Compound; Space group; System; Functional; Remark; Result
OH-terminated amorphous SiO2 (4.1 OH nm⁻²); -; Ga atom (bonded to 3 O of the surface) of the adsorbed product of the step O-H* + (O)2GaEt* → (O)3Ga* + C2H6 (earlier: GaEt3 binds at O-H and loses Et as C2H6, then the grafted group loses Et as C2H6 to another O-H), coverage 0.69 × 10¹⁴ cm⁻²; r²SCAN+rVV10; "one small patch, and a learned potential made the glass; the surface is metastable, as it has a lower form; the product may have lower forms"; "shortest Ga–O bond length to the surface 1.76 Å; d_max(Ga–O) to the surface 1.79 Å; height h above the top non-H atom of the adsorbate-free slab -0.5 Å"
amorphous phase of InGaZnO4 (3 K/ps quench); -; "In atom (bonded to 6 O; to 5 O without the defect; 2.53 Å from the defect) at interstitial H (charge -1; as a hydroxyl; nearest metals In at 2.3 Å, Ga at 2.5 Å, In at 2.5 Å, Ga at 2.8 Å and Zn at 3.0 Å)"; r2SCAN; "not checked against measurements; a learned potential made the glass; metals trap two of the electrons, and in HSE06 such forms are almost never as stable as charge +1; without the cell's charged background, about 0.2 eV higher per unit of positive charge; with the core hole its sign may differ"; "initial-state In 1s core-level binding energy shift relative to the In average in the defect-free film 0.17 eV; initial-state indium 1s core-electron binding energy minus that of the same atom without the defect 0.22 eV"
SiCl(CH3)3(ads) on Ru(0001); -; -; rev-vdW-DF2; this method missed its lab check on binding energies; "Gibbs adsorption energy within the harmonic approximation at 200 °C and 10 Pa 0.48 eV; Gibbs adsorption energy within the harmonic approximation at 300 °C and 10 Pa 0.71 eV; Gibbs adsorption energy within the harmonic approximation at 400 °C and 10 Pa 0.94 eV"
a free-standing (-111) film of 6 cation layers cut from monoclinic (P21/c) HfO2; -; bare; one-shot HSE06 on r²SCAN+rVV10 orbitals and geometries; not checked against measurements; "surface energy (mean of both faces) 1.1 J/m2; energy measured from that of the bulk P21/c monoclinic structure 256.0 meV per cation"
Mo(110) with one threefold-site O atom per two top-layer Mo atoms (2×1 periodicity); -; "C atom (in C3H3N2; bonded to 2 N, and to 2 Mo of the surface) of reacted imidazole (split into C3H3N2 (on Mo) and H (on Mo)), coverage 0.89 × 10¹⁴ cm⁻²"; PBEsol ΔSCF on r²SCAN+rVV10 geometries; "not checked against measurements; other products may be lower"; core-level C 1s binding-energy shift (relative to C bonded to H and 2 N in gaseous imidazole, after adding the adsorbate-free surface's work function) -1.48 eV
reaction WOF4(g) + 5/2 Si2H6(g) → WSi2(s) + 2 SiF2(g) + SiO(g) + 15/2 H2(g); -; -; r²SCAN+rVV10//rev-vdW-DF2; this method missed its lab check, putting depositions too far uphill; "electronic reaction energy ΔEr 0.46 eV; ΔG_rxn (200 °C, each gas at 1 bar) -3.81 eV; ΔG_rxn (300 °C, each gas at 1 bar) -4.61 eV; ΔG_rxn (400 °C, each gas at 1 bar) -5.42 eV"
diamond cubic Si; Fd-3m; N at a substitutional site, charge 0, C3v symmetry, local vibrational mode: the only one, 2-fold degenerate; r2SCAN; -; ν_harm(¹⁵N) − ν_harm(¹⁴N) for isotopic substitution of the defect N -17.2 cm-1
the gas-phase reaction GeCl3(NiPr2) → GeHCl3 + iPrN=CMe2; -; -; PBE0-D3(BJ); -; "absolute wavenumber of the transition state's imaginary normal mode 783 cm-1; d(C-H) of the breaking bond in the transition state 1.779 Å; d(Ge-N) of the breaking bond in the transition state 1.923 Å; interatomic distance between germanium and hydrogen in the transition state, for the bond that forms 1.687 Å"
clean monoclinic ZrO2(-111) surface; -; "N atom (in C2H6N; bonded to 2 C, and to Zr of the surface) of reacted Zr(NMe2)4 (split into C6H18N3Zr (on O and Zr) and C2H6N (on Zr)), coverage 0.75 × 10¹⁴ cm⁻²"; HSE06 ΔSCF on r²SCAN+rVV10 geometries; "its lab check passed, but had no case like this; other products may be lower"; binding energy Eb of the nitrogen 1s level with respect to the vacuum level of the surface without adsorbates (calibrated to one measured line) 402.18 eV
wurtzite GaN; -; Y-for-Ga substitution, charge state 0, 1×10²⁰ defects per cm³; HSE06 (partly with r²SCAN force constants) + T-matrix and Boltzmann transport; "the same calculation in r2SCAN missed its lab check; from a small supercell, whose images affect the defect strongly"; "mode-averaged phonon scattering rate at 1 THz due solely to defect-induced mass disorder 0.0034 ns⁻¹; mode-averaged phonon scattering rate at 1.5 THz due solely to defect-induced mass disorder 0.018 ns⁻¹; mode-averaged phonon scattering rate at 2 THz due solely to defect-induced mass disorder 0.064 ns⁻¹; mode-averaged phonon scattering rate at 3 THz due solely to defect-induced mass disorder 0.46 ns⁻¹; mode-averaged phonon scattering rate at 4 THz due solely to defect-induced mass disorder 3.3 ns⁻¹; mode-averaged phonon scattering rate at 6 THz due solely to defect-induced mass disorder 7.4 ns⁻¹"
cubic Ir; Fm-3m; tensile axis ∥ [210], all other σij = 0; RPBE; -; "true tensile stress at 1% strain 4.81 GPa; true tensile stress at 2.5% strain 11.4 GPa; true tensile stress at 5% strain 20.3 GPa; true tensile stress at 7.5% strain 26.6 GPa"
wurtzite-phase Al0.67Sc0.33N(0001) layer between two aluminum (111) contacts held at the same potential; -; 8 cation planes thick, ordered alloy with zigzag chains of the rarer cation, fcc Al strained to fit the film, abrupt single-domain model, with 1 N added for each outermost cation at its top interface, at the bottom electrode; PBEsol on r²SCAN+rVV10 geometries; "the same calculation in r2SCAN+rVV10 missed its lab check; an electrode reconstructed; a band edge is near the Fermi level in r2SCAN+rVV10, so carriers may spill into the film; includes any change in the interface's bonding"; Φn(P away from electrode) − Φn(P toward electrode) -0.24 eV